Pb5Se3Te2 [C2/m]
functional: MACE-MPA-0 (machine-learned potential)
volume: 32.3 Å³/atom

In6Ga6S6Te5Se [P31m]
functional: PET-OMat-S+D3(BJ) (machine-learned potential)
bulk modulus: 26 GPa

Li3PSe4 [I-42m]
functional: PBE+D4
formation energy: -0.71 eV/atom

3R-MoS2 [R3m], ultrathin sheet, N = 2 layers
functional: CHGNet 0.3.0+D3(BJ) (machine-learned potential)
cleavage energy: 0.47 J/m2

SnTiO4 [Pmmm]
functional: MACE-MPA-0 (machine-learned potential)
volume: 11.6 Å³/atom

Sc4In3N7 [R-3m]
functional: DFT (PBE)
lattice constant a: 3.257 Å
lattice constant c: 55.63 Å

3C-SiC [F-43m], Al incorporated on the Si sublattice (AlSi), substituted fraction x = 1/16
functional: DFT (PBEsol)
remark: doubtful
net spin moment of the cell: 0.211 μB
largest spin moment on one atom: 0.012 μB

TiVO4 [I-4m2]
functional: CHGNet 0.3.0 (machine-learned potential)
lowest optical phonon at the zone centre (negative if imaginary): 71.34 cm⁻¹

PbBrI [P3m1], ultrathin sheet, N = 2 layers
functional: WC
remark: doubtful
electron affinity: 4.11 eV

MgCd2PAs [P3m1], (11-20) face, t_film = 8.4 Å
functional: HSE06@PBE
ionization potential: 4.74 eV

CdPtF6 [R-3], neutral F vacancy defect (VF), 32 atoms/cell
functional: hybrid DFT (HSE06)
calculated widest gap near the Fermi level: 3.163 eV
calculated gap between filled and empty levels: 3.163 eV
net spin moment of the cell: 1 μB
largest spin moment on one atom: 0.476 μB

FeB [Pnma], (001) face, t_film = 7.9 Å
functional: DFT (PBEsol)
magnetic moment: 0.80 μB/atom

wurtzite MgTe, (10-10) face, t_film = 12.0 Å
functional: DFT (PBEsol)
remark: doubtful: it includes the strain energy of another functional's geometry
surface energy: 0.37 J/m2

ordered In0.5Al0.25Ga0.25N [Pm], neutral interstitial N (N_i), 32 atoms/cell
functional: DFT (PBEsol)
calculated widest gap near the Fermi level: 0.509 eV
calculated gap between filled and empty levels: 0.000 eV

CdI2, ultrathin sheet, biaxially strained in-plane by +2.25%
functional: DFT (PBEsol)
lattice constant a: 4.316 Å
height between the outermost atoms: 3.329 Å

Bi4Sb2Te9 [C2/m], ultrathin sheet, 1 layer thick
functional: PBE+D3(BJ)
mean distance to the nearest neighbour: 3.050 Å
height between the outermost atoms: 7.630 Å
lattice constant a: 4.309 Å
lattice constant b: 22.44 Å

1T-PtTe2, I incorporated on the Te sublattice (ITe), substituted fraction x = 1/18
functional: r²SCAN+D3(BJ)
density of states within about 0.4 eV of the Fermi level: 0.364 states/eV per atom

InAl2P3 [P3m1], (11-20) face, t_film = 7.9 Å
functional: DFT (PBEsol)
ionization potential: 5.61 eV

TiIn [P4/mmm], (110) face, t_film = 8.4 Å
functional: DFT (PBEsol)
work function: 4.15 eV

TiCrSe2 [P-3m1], (11-20) face, t_film = 5.4 Å
functional: DFT (PBEsol)
mean distance to the nearest neighbour: 2.479 Å
distance between the film's outermost nuclei: 3.842 Å
shortest distance between two atoms: 2.428 Å

Si3H, ultrathin sheet
functional: TPSS
electron affinity: 3.74 eV

SnGe9 [Cm], Si substituting for Ge (site 8 of 9), 1 in 27
functional: DFT (PBEsol)
density of states within about 0.4 eV of the Fermi level: 0.067 states/eV per atom

WVS4 [P-6m2], P incorporated on the S sublattice (P_S) (next to 3 W), substituted fraction x = 1/16
functional: PBE+D3(BJ)
density of states within about 0.4 eV of the Fermi level: 0.408 states/eV per atom
spin polarisation near the Fermi level: -19.28 %
net spin moment of the cell: 3.026 μB
largest spin moment on one atom: 0.726 μB

ordered Sb2Se1.5Te1.5 [C2/m], ultrathin sheet, 1 layer thick
functional: PBE+D3(BJ)
remark: doubtful
hole mass (harmonic mean over directions): 1.044 m_e

MgZn3O4 [R3m]
functional: SevenNet-0 (machine-learned potential)
formation energy: -1.76 eV/atom

HfSnS4 [Imma]
functional: DFT (r2SCAN)
calculated band gap: 0.76 eV

Ga2ScAlO6 [R3]
functional: DFT (PBEsol)
electron effective mass: 0.36 m_e

8H-ZnS [P63mc], Se substituting for S (site 2 of 4), 1 in 24
functional: PBE+D3(BJ)
remark: doubtful: it includes the strain energy of another functional's geometry
substitution energy: 0.53 eV

InGaAl5PAs6 [Cm]
functional: optB88-vdW
remark: doubtful
hole mass (harmonic mean over directions): 0.212 m_e

cubic ZrN, (001) face, t_film = 6.8 Å
functional: DFT (r2SCAN)
surface energy: 1.55 J/m2

InB3N4 [P-43m]
functional: r²SCAN+D3(BJ)
calculated band gap: 3.88 eV

GeSb2Se2Te2 [R3m]
functional: TPSS
hole mass (harmonic mean over directions): 0.312 m_e